SevenNet-l3i5 (machine-learned potential) gives WTa3As4 (Cc, No. 9) (remark: doubtful: it relaxed to a cell whose proportions differ from the given one's by over 8%) an E_f of -0.4 eV atom⁻¹.
EV93 predicts that a (100) film of ZnSr2PAs (thickness: approx. 14 Å, indexing: ordered cell, substitution: N for outermost P) has an ionisation energy of 2.3 eV.
TASK predicts that VAgLiKO4 (I-4, No. 82) (remark: doubtful) has a directionally averaged hole effective mass (harmonic mean) of 4.596 mₑ.
HSE06 gives a (100)-oriented ZnPt5Sc2 surface (Pbam, No. 55) (5.6 Å thick) an E_vac − EF of 3.8 eV.
r2SCAN gives Si substituting for Al (site 2 of 3) in Sr2AuAg3Al4 (C222) (1 in 12) a ΔE_sub of 0.3 eV.
rVV10 gives a sheet of VHf3S4Se4 (Pm, No. 6) (layer number N = 1) an E_vac − EF of 5.8 eV.
LDA predicts that a (100)-oriented ZnNiYSi2 surface (I-4m2, No. 119) (5.9 Å thick) (remark: doubtful: it includes the strain energy of another functional's geometry) has a surface energy per unit area of 2.0 J m-2.
vdW-DF gives Ge2O3 (R-3) a mean atomic volume of 15 Å3/atom.
PBEsol predicts that neutral antisite rhodium on the germanium sublattice (Rh_Ge) (site 1 of 3) in RhIr3La2Ge4 (P-4m2, No. 115) (pure-element reservoirs, 30-atom supercell) has an E_f of 1.3 eV.
rev-vdW-DF2 predicts that TiMo8 (I4/mmm) (remark: doubtful: it includes the strain energy of another functional's geometry) has an E_f of -0.1 eV atom⁻¹.
BEEF-vdW gives AuPdCs2O4 (Amm2, No. 38) (remark: doubtful: it includes the strain energy of another functional's geometry) an E_f of -0.8 eV atom⁻¹.
PET-OMAD-S (machine-learned potential) gives substitutional cadmium on the indium site (Cd_In) (site 3 of 6) in In6AsSb5 (P1, No. 1) (substitution level 1/18) a ΔE_sub of 0.5 eV.
HSE06 predicts that a (010)-oriented PtSi2 surface (Pnnm, No. 58) (12.0 Å thick) has an E_vac − EF of 4.8 eV.
SG4 gives GaIn7As5Sb3 (R3m, No. 160) a calculated E_LUMO − E_HOMO of 0.000 eV.
RPA@r2SCAN gives InTiZrHf (Pmmm, No. 47) a mixing energy relative to HfTi2In and HfZr2In in the P4/mmm structure of 10.26 meV per atom.
HSE06 gives a neutral nickel vacancy defect (Vac_Ni) (4-fold site) in Ni3IrGe2 (Pmc21, No. 26) (supercell size: 24 atoms) an average DOS within approximately ±0.4 eV of the Fermi level of 0.256 states/eV per atom.
r2SCAN+D3(BJ) gives AlIn4ScN6 (C2, No. 5) a calculated maximum bandgap in the neighbourhood of the Fermi energy of 1.405 eV and a calculated E_LUMO − E_HOMO of 1.405 eV.
optB88-vdW predicts that a (110)-oriented CuPdZrMg surface (F-43m, No. 216) (13.6 Å thick) has an average DOS within approximately ±0.2 eV of the Fermi level of 0.787 states/eV per atom.
PBEsol predicts that a (001)-oriented SnRu6Hf5 surface (Immm, No. 71) (13.6 Å thick) has a surface energy per unit area of 2.7 J m-2.
HSE06 gives a (010)-oriented HgAgRbSe2 surface (C2/m, No. 12) (4.4 Å thick) a calculated VBM–CBM gap of 2.9 eV.
HSE06 gives Mg2ScPd3 (P4/mmm) an average DOS within approximately ±0.4 eV of the Fermi level of 0.364 states/eV per atom.
LDA predicts that ZrHf3S2Se6 (P1, No. 1) has a calculated maximum bandgap in the neighbourhood of the Fermi energy of 0.421 eV and a calculated E_LUMO − E_HOMO of 0.421 eV.
r2SCAN gives In2Cu2PbMg2 (C2/m, No. 12) a calculated VBM–CBM gap of 0.0 eV.
r2SCAN gives Co substituting for Fe in D019 Fe3Ge (P63/mmc) (1 in 18) an average DOS within approximately ±0.4 eV of the Fermi level of 0.544 states/eV per atom, a spin polarisation of the electronic states near the Fermi level of -22.53 %, a total spin moment per cell of 42.57 Bohr magnetons and a maximum spin magnetic moment on a single atom of 2.540 Bohr magnetons.